{"compound": "PdSn", "space_group": "Pnma", "system": "(010) biaxial strain, ε∥ = +1%, ε⊥ = 0", "method": "PW91", "DOS near EF (about ±0.2 eV) [states/eV per atom]": 0.246}
{"compound": "AuCuV₂Se₄", "space_group": "P6̄m2", "method": "r2SCAN", "DOS near EF (about ±0.2 eV) [states/eV per atom]": 0.507}
{"compound": "La₂MnAlO₆", "space_group": "P4/mmm", "system": "external pressure of 10 GPa", "method": "PBE", "DOS near EF (about ±0.2 eV) [states/eV per atom]": 0.199, "spin polarisation in the vicinity of the Fermi level [%]": -47.48}
{"compound": "copper gallium diselenide", "space_group": "P6₃/mmc", "system": "biaxial ε∥ = -1.5%, (0001) plane", "method": "PBE+D3(BJ)", "remark": "doubtful", "DOS near EF (about ±0.2 eV) [states/eV per atom]": 0.052}
{"compound": "IrCo₃", "space_group": "P6̄m2", "system": "biaxial ε∥ = +1%, (0001) plane", "method": "revTPSS", "DOS near EF (about ±0.2 eV) [states/eV per atom]": 1.109, "Fermi velocity averaged over the Fermi surface [10⁵ m/s]": 2.822, "spin polarisation in the vicinity of the Fermi level [%]": -18.95, "max. atomic spin moment ms [Bohr magnetons]": 1.731}
{"compound": "umangite (Cu₃Se₂)", "system": "(001) biaxial strain, ε∥ = +2%, ε⊥ = 0", "method": "PBE", "DOS near EF (about ±0.2 eV) [states/eV per atom]": 0.868, "elastic strain energy [meV atom⁻¹]": 6.585, "⟨σ∥⟩ (tension positive) [GPa]": 2.773}
{"compound": "Ge2SSe3", "space_group": "P3m1", "method": "LDA", "DOS near EF (about ±0.2 eV) [states/eV per atom]": 0.258}
{"compound": "PtPd", "space_group": "Pm3̄m", "method": "revPBE", "DOS near EF (about ±0.2 eV) [states/eV per atom]": 1.261, "Fermi velocity averaged over the Fermi surface [10⁵ m/s]": 4.621}
{"compound": "PbZnTe2", "space_group": "R-3m", "method": "PBE", "DOS near EF (about ±0.2 eV) [states/eV per atom]": 0.186, "Fermi velocity averaged over the Fermi surface [10⁵ m/s]": 5.689}
{"compound": "RuNbO₄", "space_group": "Cmmm", "system": "(001) biaxial strain, ε∥ = +2%, ε⊥ = 0", "method": "PBEsol", "DOS near EF (about ±0.2 eV) [states/eV per atom]": 0.711, "spin polarisation in the vicinity of the Fermi level [%]": -40.12, "max. atomic spin moment ms [Bohr magnetons]": 0.435, "elastic strain energy [meV atom⁻¹]": 12.25, "⟨σ∥⟩ (tension positive) [GPa]": 8.289}
{"compound": "Cu₂Co₃Ni₃", "space_group": "R3̄m", "system": "external pressure of 5 GPa", "method": "PBEsol", "DOS near EF (about ±0.2 eV) [states/eV per atom]": 1.321, "spin polarisation in the vicinity of the Fermi level [%]": -75.28, "max. atomic spin moment ms [Bohr magnetons]": 1.849}
{"compound": "ZrRh", "space_group": "Pm-3m", "method": "r2SCAN", "DOS near EF (about ±0.2 eV) [states/eV per atom]": 0.896, "Fermi velocity averaged over the Fermi surface [10⁵ m/s]": 5.794}
{"compound": "iron monosilicide", "space_group": "P2₁3", "system": "lattice parameters set to RuSi values", "method": "PBEsol", "DOS near EF (about ±0.2 eV) [states/eV per atom]": 0.889, "spin polarisation in the vicinity of the Fermi level [%]": -73.15, "max. atomic spin moment ms [Bohr magnetons]": 1.145}
{"compound": "Ti₃SeS₂", "space_group": "P6̄m2", "system": "uniaxial strain ∥ [0001]: -0.5%", "method": "PBEsol", "remark": "doubtful", "DOS near EF (about ±0.2 eV) [states/eV per atom]": 0.231}
{"compound": "ordered Pt₂Ge₀.₅Si₀.₅", "space_group": "C2/m", "system": "external pressure of 6 GPa", "method": "LDA (VWN)", "DOS near EF (about ±0.2 eV) [states/eV per atom]": 0.244}
{"compound": "HfZrSn₂Te₈", "system": "atomically thin sheet, under an in-plane biaxial strain of +1.5%", "method": "r2SCAN", "DOS near EF (about ±0.2 eV) [states/eV per atom]": 0.217, "elastic strain energy [meV atom⁻¹]": 3.593, "mean in-plane stress (σxx + σyy)/2 (negative in compression) [N/m]": 0.842}
{"compound": "Pd₂Ni₂GeSi", "space_group": "P6̄m2", "method": "r2SCAN", "DOS near EF (about ±0.2 eV) [states/eV per atom]": 0.545}
{"compound": "Ta₃Al₅", "space_group": "Pmmm", "system": "+5.4% shear, axes [010] and [100]", "method": "PBE", "DOS near EF (about ±0.2 eV) [states/eV per atom]": 0.491, "elastic strain energy [meV atom⁻¹]": 16.88, "shear stress τ [GPa]": 6.051}
{"compound": "GeZnO₂", "space_group": "P4̄m2", "system": "lattice parameters set to CdZnO₂ values", "method": "LDA", "remark": "doubtful", "DOS near EF (about ±0.2 eV) [states/eV per atom]": 0.021}
{"compound": "tungsten", "space_group": "Fm3̄m", "method": "LAK", "DOS near EF (about ±0.2 eV) [states/eV per atom]": 1.193, "Fermi velocity averaged over the Fermi surface [10⁵ m/s]": 4.442}
{"compound": "La2RuAlO6", "space_group": "P4/mmm", "system": "at 9 GPa", "method": "PBE", "DOS near EF (about ±0.2 eV) [states/eV per atom]": 0.306, "spin polarisation in the vicinity of the Fermi level [%]": -15.41, "max. atomic spin moment ms [Bohr magnetons]": 0.382}
{"compound": "MgSc₇", "space_group": "P6̄m2", "system": "biaxial ε∥ = -1.2%, (0001) plane", "method": "PBEsol", "DOS near EF (about ±0.2 eV) [states/eV per atom]": 1.895}
{"compound": "ordered Hf₀.₅Ti₀.₅Mo", "space_group": "P2/m", "system": "external pressure of 3 GPa", "method": "PBE", "DOS near EF (about ±0.2 eV) [states/eV per atom]": 1.096}
{"compound": "platinum silicide", "space_group": "Pnma", "system": "lattice parameters set to NiSi values", "method": "PBEsol", "DOS near EF (about ±0.2 eV) [states/eV per atom]": 0.187}
{"compound": "ZrScInC", "space_group": "P6̄m2", "system": "biaxial ε∥ = -1%, (101̄0) plane", "method": "PBE", "DOS near EF (about ±0.2 eV) [states/eV per atom]": 0.603}
{"compound": "cubic zirconium carbide", "method": "rSCAN", "DOS near EF (about ±0.2 eV) [states/eV per atom]": 0.135}
{"compound": "NbW3", "space_group": "P4/mmm", "method": "PBE", "DOS near EF (about ±0.2 eV) [states/eV per atom]": 0.376, "Fermi velocity averaged over the Fermi surface [10⁵ m/s]": 8.051}
{"compound": "Co3Fe2Ni", "space_group": "Pmm2", "method": "PBE", "DOS near EF (about ±0.2 eV) [states/eV per atom]": 1.028, "spin polarisation in the vicinity of the Fermi level [%]": -64.03, "max. atomic spin moment ms [Bohr magnetons]": 2.532}
{"compound": "PdNiGeSi", "space_group": "Pmn2₁", "method": "revTPSS", "DOS near EF (about ±0.2 eV) [states/eV per atom]": 0.262}
{"compound": "half-Heusler MgPtSb", "space_group": "F-43m", "method": "PBEsol", "DOS near EF (about ±0.2 eV) [states/eV per atom]": 0.413, "Fermi velocity averaged over the Fermi surface [10⁵ m/s]": 8.074}
{"compound": "Mn₂Cu₂GeSb", "space_group": "Pmm2", "system": "biaxial ε∥ = -1%, (100) plane", "method": "PBEsol", "DOS near EF (about ±0.2 eV) [states/eV per atom]": 0.619, "spin polarisation in the vicinity of the Fermi level [%]": -3.85, "max. atomic spin moment ms [Bohr magnetons]": 2.980, "elastic strain energy [meV atom⁻¹]": 1.860, "⟨σ∥⟩ (tension positive) [GPa]": -1.878}
{"compound": "antiperovskite MgCNi₃", "system": "biaxial ε∥ = -0.8%, (001) plane", "method": "PBEsol", "DOS near EF (about ±0.2 eV) [states/eV per atom]": 0.853, "elastic strain energy [meV atom⁻¹]": 1.712, "⟨σ∥⟩ (tension positive) [GPa]": -3.262}